With HSE06 hybrid DFT, we obtain for La3Ru2Al3 (C2/m) a computed band gap of 0.0 eV.
Calculations on Mo3Pt5 (Pmm2) (+3.6% uniaxial strain parallel to [100]) with MEAM (force field) yield a volume of 15 Å³/atom.
With r2SCAN-L, we obtain for Cu3CS4 (I-42m) (-0.5% uniaxial strain along [001]) (remark: doubtful: the average over energy may be far from the value at the Fermi level itself, and can even change the other way) a density of states within about 0.2 eV of the Fermi level of 0.649 states/eV per atom.
Calculations on ordered CsRu2As1.5P0.5 (Amm2) with GGA-PBEsol yield a bulk modulus of 38 GPa.